DFT results

Compound, System, Theory, Remark, Result
Hf(MeCp)2Me(OMe) adsorbed on bare Cu2O(111), "coverage 0.81 per nm², intact", r2SCAN+rVV10, "at best metastable, as a reacted form is lower in r2SCAN+rVV10", deformation energy of the surface 0.96 eV; deformation energy of the adsorbate 2.27 eV; interaction energy of the deformed adsorbate and surface -5.38 eV; nonlocal dispersion term of the adsorption energy -1.08 eV
gas-phase oxidative addition of H2 to Ru(CO)4 to form RuH2(CO)4, -, PW6B95-D3(BJ) on a saddle from the learned potential OrbMol-v2, not checked against measurements; DFT didn't confirm this saddle, "transition-state electronic energy relative to the separated reactants (singlet path, step 1 of 2) -8.3 kJ/mol; transition-state electronic energy relative to the separated reactants (singlet path, step 2 of 2) -41.9 kJ/mol"
decomposition step of surface-bound cyclic C(CCH)CCHCHCH to cyclic C(CC)CCHCHCH plus adsorbed H on Al/Ni-terminated NiAl(110), -, RPBE//rev-vdW-DF2, -, activation barrier from the adsorbed reactant 1.11 eV
gaseous ZrCl3(Me-amd), "name: trichloro(N,N'-dimethylacetamidinato)zirconium", ωB97X-D3(BJ), -, "Hirshfeld charge on the Zr atom 0.62 e; least positive Hirshfeld charge on one Cl atom -0.23 e; most positive Hirshfeld charge on one Cl atom -0.20 e; Hirshfeld charge on the N,N'-dimethylacetamidinato ligand 0.03 e"
"thermally activated (plasma-free) ALD of NiSi on NiSi(111) exposing both Ni and Si, half-cycles in the order Ni(CH2CHCH2)2, SiH3CH3", "doses: 10 Pa for 2 s then 100 Pa for 10 s, with 5 s purges", a mean-field microkinetic model on RPBE//rev-vdW-DF2 (worse than guessing on published processes), "this model missed its lab check; growth from the precursor alone may be false; the model has no sink for the precursor's carbon, so any that stays limits growth; no growth of NiSi, with solid C favoured; that may be false, as this functional puts deposition too far uphill", net Ni growth per cycle (100 °C) 0.00 atoms/nm²; net Si growth per cycle (100 °C) 0.00 atoms/nm²; net Ni growth per cycle (200 °C) 0.00 atoms/nm²; net Si growth per cycle (200 °C) 0.00 atoms/nm²
an isolated pair of neutral He and O atoms, "lowest electronic state found, head-on collision, by centre-of-mass energy", scalar-relativistic Hartree-Fock, not checked against measurements, distance of closest approach (at 1 eV) 1.568 Å; distance of closest approach (at 3 eV) 1.280 Å; distance of closest approach (at 10 eV) 0.713 Å; distance of closest approach (at 30 eV) 0.533 Å; distance of closest approach (at 100 eV) 0.3724 Å; distance of closest approach (at 300 eV) 0.241 Å
"bare θ-TaN(0001), ending in Ta", "etch step Cl2(g) → 2 Cl (each on 3 Ta) (Cl2 breaking its Cl-Cl bond), 0.89 nm² cell", r2SCAN+rVV10, "not checked against measurements; its electronic state is in doubt; the surface is metastable, as it has a lower form", reaction energy (from the separated reactants to the product) -7.59 eV
amorphous 4:2:3 indium-gallium-zinc oxide, "In atom (bonded to 6 O; 2.58 Å from the defect) at interstitial H (charge +1; as a hydroxyl; nearest metals Zn at 2.3 Å, In at 2.6 Å, In at 2.6 Å, Zn at 2.6 Å and In at 3.0 Å)", HSE06 on r2SCAN geometries, "such values missed their lab check, which had only other elements; a learned potential made the glass; the structure isn't a minimum in HSE06; includes a lasting rearrangement of the glass", quadrupole coupling C_Q of ¹¹⁵In 170 MHz